First-principles data

Crystal; Symmetry; Theory; Result
Rb₂Al₂P₂S₉; Pmn2₁, no. 31; r2SCAN+rVV10; m_e* 1.50 mₑ
TlIn₃F₁₀; Pmma, no. 51; r2SCAN meta-GGA; "elastic tensor component C44 29.3 GPa; elastic tensor component C55 13.0 GPa; elastic tensor component C66 11.9 GPa"
NaCdInBr₄; P2₁/m, no. 11; r2SCAN+rVV10; "Cd 4d orbital occupancy per atom 10; occupied Cd 4d band center relative to the valence band maximum -7.96 eV; In 5s orbital occupancy per atom 1.9; occupied In 5s band center relative to the valence band maximum -2.23 eV; In 5p orbital occupancy per atom 0.8; Br 4p orbital occupancy per atom 5.6"
BaAgCdCl₆; C2, no. 5; r2SCAN+rVV10; "Cl 3p orbital occupancy per atom 5.7; occupied Cl 3p band center relative to the valence band maximum -1.93 eV"